orthorhombic V-Pd compound VPd2 (Cmcm, No. 63); PBEsol; formation enthalpy -0.27 eV per atom
rhombohedral Ag4CaAs2 (silver calcium arsenide) (R-3m, No. 166); PET-OMat-S (machine-learned potential); formation enthalpy -0.30 eV per atom
rhombohedral GaRhF6 (gallium rhodium fluoride) (R-3, No. 148); N12 (remark: doubtful: it includes the strain energy of another functional's geometry); formation enthalpy -2.15 eV per atom
Ru2AuAl3 (Cmmm); HSE06 (remark: doubtful: it includes the strain energy of another functional's geometry); formation enthalpy -0.82 eV per atom
tetragonal Ta-Ni compound TaNi (P4/nmm, No. 129); RPA@r²SCAN; formation enthalpy -0.23 eV per atom
monoclinic Ag2SiSe3 (C2/c, No. 15); PET-OMat-S (machine-learned potential); formation enthalpy -0.17 eV per atom
orthorhombic Sc2AlN3 (scandium aluminum nitride) (Pmmm, No. 47); PBEsol; formation enthalpy -1.74 eV per atom
tetragonal Ta2VC3 (tantalum vanadium carbide) (P4/mmm, No. 123); r2SCAN; formation enthalpy -0.66 eV per atom
rhombohedral Cd2Au3Si (cadmium gold silicide) (R-3m, No. 166); r2SCAN; formation enthalpy -0.01 eV per atom
tetragonal Cd3Se2Te (I-4m2, No. 119); PBEsol; formation enthalpy -0.49 eV per atom
hexagonal RbAgTe (rubidium silver telluride) (P-6m2, No. 187); r2SCAN; formation enthalpy -0.77 eV per atom
tetragonal Ta-Ni-Al compound TaNi6Al (P4/mmm, No. 123); BEEF-vdW; formation enthalpy -0.42 eV per atom